Computed values

Compound; Space group; System; Functional; Remark; Result
the gas-phase dissociative ionization e⁻ + Ir(MeCp)(C2H4)2 → Ir(C2H4)2 + MeCp⁺ + 2 e⁻; -; -; r2SCAN-D4//ωB97X-D3(BJ); "not checked against measurements; a ground state's spin is unsure"; thermodynamic energy threshold E_thr at 0 K 11.39 eV
orthorhombic Ge5Ir3Y2; Ibam; r2SCAN-relaxed structure, c < a < b; PBEsol + Boltzmann transport with a constant relaxation time; the same calculation in r2SCAN missed its lab check on Hall coefficients for a constant mean free path; "ordinary Hall coefficient R0 at 295 K in a weak field parallel to a (negative for electron-like carriers) 5.55 ×10⁻¹⁰ m³/C; ordinary Hall effect (OHE) coefficient in a weak b-axis magnetic field at 295 K (negative for electrons) -0.328 ×10⁻¹⁰ m³/C; normal Hall coefficient at 295 K in a weak magnetic field parallel to c (negative for n-type conduction) 13.9 ×10⁻¹⁰ m³/C; orientationally averaged weak-field ordinary Hall coefficient at 295 K 6.38 ×10⁻¹⁰ m³/C"
amorphous SiO2 with 4.1 OH per 100 Å² of surface; -; "MoO2Cl2 adsorbed on a full inhibitor layer of CF3COOH (bound by CF3COOH + OH* → C2O2F3* + H2O; 3.4 per nm²), less one molecule per cell,, supercell area 1.45 nm², p_gas = 10 Pa"; transition-state theory on r2SCAN+rVV10; "not checked against measurements; one patch of a glass that a learned potential made; the slab has a lower form; with estimated vibrations"; log₁₀ of the equilibrium fractional surface coverage of the undissociated molecule at 400 °C, reactions excluded -7.9
silicon-I; -; Ni_{Si} center; DD-RSH-CAM; "a further charge may be stable; this method missed its lab check"; "most positive stable charge state 0.00 e; minimum stable charge state -1 e"
gaseous PtMe2(cod); -; name: (1,5-cyclooctadiene)dimethylplatinum; ωB97M-V without VV10//ωB97X-D3(BJ); -; μ 3.97 D
gas-phase addition of SiH4 to WOF4 to form WH(SiH3O)F4; -; -; ωB97X-D3(BJ); -; "charge on the tungsten centre in the product by Hirshfeld partitioning 0.88 e; charge on the silicon centre in the product by Hirshfeld partitioning 0.45 e"
bare Ir(111); -; "F atom (in F3S; bonded to S; one of 3 alike) of reacted SF4 (split into F3S (on Ir) and F (on Ir)), coverage 0.98 per nm²"; PBEsol ΔSCF on r2SCAN+rVV10 geometries; "its lab check passed, but had no case like this; other products may be lower"; F 1s XPS peak position on a Fermi-referenced binding-energy scale calibrated with one measured line 684.18 eV
aqueous [WF7]⁻; -; capped octahedral, singlet; ωB97M-V/SMD//B3LYP-D4 with no outer waters; -; "IAO partial charge of W 2.56 e; average IAO charge per F ligand -0.51 e"
bare TiN(100); -; reaction Ru(chd)(CO)3 → Ru(chd)(CO)2* + CO* (Ru(chd)(CO)3 = tricarbonyl(1,3-cyclohexadiene)ruthenium), 1.16 nm² cell; rev-vdW-DF2//r2SCAN+rVV10; not checked against measurements; E(adsorbed products) − E(separated reactants), with the surface annealed -1.01 eV
amorphous Al2O3 with 7.2 OH per nm²; -; reaction O-H* + Hf(NO3)4 → O-Hf(NO3)3* + HNO3, 1.11 nm² cell; rev-vdW-DF2//r2SCAN+rVV10; "r2SCAN+rVV10 missed its lab check on barriers; one patch of a glass that a learned potential made; other bonds change too; the slab has a lower form"; transition-state energy referenced to the reactants at infinite separation -1.01 eV
LaCuSn; P63/mmc; r2SCAN structure; r2SCAN + Boltzmann transport with a constant mean free path; not checked against measurements; "transverse Lorentz-force magnetoresistance Δρ/ρ (mean over three axes, B × MFP = 100 T nm) 2.1 %; transverse Lorentz-force magnetoresistance Δρ/ρ (mean over three axes, B × MFP = 1000 T nm) 91 %; longitudinal orbital magnetoresistance Δρ/ρ at Bℓ = 100 T nm, averaged over three axes 0.31 %; longitudinal orbital magnetoresistance Δρ/ρ at Bℓ = 1000 T nm, averaged over three axes 7.6 %"
tetragonal pentamolybdenum trisilicide; I4/mcm; -; PBEsol + defect scattering theory; "not checked against measurements; this defect holds the excess only above a site fraction of about 1e-08 at 400 °C"; Δρ0 per at.% excess Si, Si_Mo(4b) antisite-compensated, dilute limit 24.6 μΩ·cm